Computed values

When the gas-phase conversion of CuI to Cu(OOH) via protonolysis by H2O2 with release of HI is calculated with ωB97M-V//ωB97X-D3(BJ) (remark: this method missed its lab check on transition metals' reaction enthalpies), the enthalpy of reaction at 298 K is 157.4 kJ mol⁻¹, the Gibbs free energy change for the reaction at 100 °C and 1 bar is 154.4 kJ mol⁻¹, the Gibbs free energy change for the reaction at 200 °C and 1 bar is 153.4 kJ mol⁻¹, the Gibbs free energy change for the reaction at 300 °C and 1 bar is 152.3 kJ mol⁻¹ and the Gibbs free energy change for the reaction at 400 °C and 1 bar is 151.1 kJ mol⁻¹.

When As_Ga-B_Ga in zincblende GaAs (F-43m, no. 216) (defect charge 0, Cs point symmetry) is calculated with RPBE at r²SCAN's lattice, the B–As separation averaged over 4 neighbours of the defect's boron atom (64-site supercell, single-k-point sampling) is 2.133 Å.

When polar orthorhombic HfO2 (space group Pca2_1) with 3.12% of the cations replaced by Sc and 3.12% by V (zero pressure, single Hf30ScVO64 SQS realization, lowest switching path found with all atoms free to move independently, 32 f.u.) is calculated with r²SCAN+rVV10, the transition-state cell volume normalized per cation site is 33.22 Å^3 and the computed bandgap (at the transition state) is 2.58 eV.

We ran r²SCAN on PBEsol geometries on a random distribution of interstitial boron in hexagonal Co (P63/mmc, no. 194) (6.2 defects per 100 lattice sites, initialized ferromagnetically) (remark: many defects may have changed form on relaxing; not fully relaxed; this functional tends to overestimate metals' moments) and found that its g(EF), electronic density of states per atom at the Fermi level is 0.75 states/(eV atom).